{"formula": "SrLi2Se2", "sg": "I41/amd", "xc": "SevenNet-0+D3(BJ) (machine-learned potential)", "C44 [GPa]": 8.16, "VRH Poisson's ratio": 0.316, "longitudinal acoustic velocity (polycrystalline average) [km s⁻¹]": 4.033, "speed of sound (shear waves, polycrystal) [km s⁻¹]": 2.090, "Debye temperature from elastic constants [K]": 240.0}
{"formula": "iron carbide (Fe3C)", "sg": "P6322", "xc": "DFT (LDA)", "electronic density of states near the Fermi level (within about 0.2 eV) [states/eV per atom]": 0.844, "spin polarization near the Fermi level [%]": -29.77, "highest spin magnetic moment among all atomic sites [μ_B]": 1.811}